crystal, space group, theory, result
ReB6O12, P-1, DFT-r2SCAN, mass per unit volume 3.70 g/cc; ΔE vs. competing phases 111 meV atom⁻¹; cohesive energy 6.41 eV/atom
Na2Lu4Si8PN17, Cm, DFT-r2SCAN, mass per unit volume 5.46 g/cc; ΔE vs. competing phases 25 meV atom⁻¹
TlInP2, I-42d, r²SCAN+rVV10, mass per unit volume 6.01 g/cc; ΔE vs. competing phases 110 meV atom⁻¹; cohesive energy 3.11 eV/atom
Rb8HBr4F3, R-3m, r²SCAN+rVV10, mass per unit volume 3.63 g/cc; ΔE vs. competing phases 49 meV atom⁻¹; cohesive energy 3.17 eV/atom
Nb11VB23H, Cm, DFT-r2SCAN, mass per unit volume 6.71 g/cc; ΔE vs. competing phases 28 meV atom⁻¹; cohesive energy 6.83 eV/atom; N(E_F) 0.29 per eV per atom
hafnium zirconium oxide (Hf2ZrO6), P-31m, DFT-r2SCAN, mass per unit volume 8.06 g/cc; ΔE vs. competing phases 146 meV atom⁻¹; cohesive energy 7.58 eV/atom
BaPtBi, P213, DFT-r2SCAN, mass per unit volume 9.25 g/cc; cohesive energy 4.17 eV/atom; N(E_F) 0.25 per eV per atom
IrSiSe, P2_1/c, DFT-r2SCAN, mass per unit volume 9.68 g/cc; ΔE vs. competing phases 121 meV atom⁻¹; cohesive energy 5.30 eV/atom
CoNi2Ir5, P-4m2, DFT-r2SCAN, mass per unit volume 18.16 g/cc; ΔE vs. competing phases 45 meV atom⁻¹; cohesive energy 6.17 eV/atom; N(E_F) 1.07 per eV per atom
tantalum molybdenum oxide (TaMo2O6), P4_2/mnm, DFT-r2SCAN, mass per unit volume 7.50 g/cc; ΔE vs. competing phases 56 meV atom⁻¹; cohesive energy 6.41 eV/atom
francium zinc oxide (Fr2ZnO2), I4/mmm, r²SCAN+rVV10, mass per unit volume 6.55 g/cc; ΔE vs. competing phases 45 meV atom⁻¹
tritin tetroxide, Pca2_1, r²SCAN+rVV10, mass per unit volume 6.16 g/cc; ΔE vs. competing phases 51 meV atom⁻¹; cohesive energy 4.74 eV/atom